Computed values

Crystal  Symmetry  System  Functional  Remark  Result
NiSnSb2S6  P2_1/c, No. 14  -  r2SCAN+rVV10  -  formation energy -0.41 eV/atom
SrCaTa2O6  Pmc2_1, No. 26  -  r2SCAN meta-GGA  -  formation energy -3.09 eV/atom
Ca7Ni20H23  Cmmm, No. 65  -  r2SCAN meta-GGA  the magnetic order is undecided  net magnetic moment μ 0.20 μB/atom
orthorhombic barium lead oxide  -  (121) face  r2SCAN meta-GGA  -  ionization potential (IP) 6.21 eV